{"compound": "the first intermediate in the aqueous cleavage of the Mo-O bond of MoO2(OH)-OMoO2OH (a cluster model of MoO3) by HF2⁻", "system": "6 further explicit waters, etchant at 1 mol/L, a path on which the metal first binds the new group; at this point: with the bond whole and a new group other than water on the metal", "method": "B3LYP-D4/C-PCM", "internuclear distance of the scissile Mo–O bond to the leaving group [Å]": 1.910, "interatomic distance between Mo and F in the new bond [Å]": 1.931, "angle between the newly formed bond and the leaving-group bond [°]": 153}
{"compound": "protolytic elimination of HCl from MoO(CH3O)2Cl2 + CH3OH to form MoO(CH3O)3Cl in the gas phase", "method": "ωB97X-D3(BJ)", "newly formed Mo–O bond distance in product 1 [Å]": 1.86, "BO_Mayer(Mo–O) of the new bond in product 1": 1.03, "Hirshfeld charge of Mo in the first product [e]": 0.95, "interatomic distance R(H-Cl) of the newly created bond in the second product [Å]": 1.28, "Mayer's bond order for the new hydrogen-chlorine bond in the second-listed product": 0.99}
{"compound": "protolytic elimination of HCl from Mo(CH3O)2Cl3 + CH3OH to form Mo(CH3O)3Cl2 in the gas phase", "method": "ωB97X-D3(BJ)", "newly formed Mo–O bond distance in product 1 [Å]": 1.81, "BO_Mayer(Mo–O) of the new bond in product 1": 1.05, "Hirshfeld charge of Mo in the first product [e]": 0.84, "interatomic distance R(H-Cl) of the newly created bond in the second product [Å]": 1.28, "Mayer's bond order for the new hydrogen-chlorine bond in the second-listed product": 0.99}
{"compound": "protolytic elimination of HCl from MoOCl4 + CH3CH2OH to form MoO(CH3CH2O)Cl3 in the gas phase", "method": "ωB97X-D3(BJ)", "newly formed Mo–O bond distance in product 1 [Å]": 1.82, "BO_Mayer(Mo–O) of the new bond in product 1": 1.13, "Hirshfeld charge of Mo in the first product [e]": 0.85, "interatomic distance R(H-Cl) of the newly created bond in the second product [Å]": 1.28, "Mayer's bond order for the new hydrogen-chlorine bond in the second-listed product": 0.99}